Simulation summary

With r²SCAN, we obtain for a suspended (111)-oriented film, 4.04 nm in thickness, of NiSi2 (nickel disilicide) (No. 225) (39-atomic-layer slab, Si-terminated on both sides, unrelaxed spacing of 0.78 Å to the subsurface Ni layer, T = 300 K, transport along [10-1], projected onto atomic spheres) a surface-state fraction GSS/G of the ballistic conductance (states over 75% localised within 5 Å of the surface) of 11 %.

Calculations on a suspended (100)-oriented film, 3.01 nm in thickness, of W (wolfram) (No. 229) (19 monolayers, 300 K, transport along [001], projected onto atomic spheres) with r²SCAN yield a surface-state fraction GSS/G of the ballistic conductance (states over 75% localised within 5 Å of the surface) of 28 %.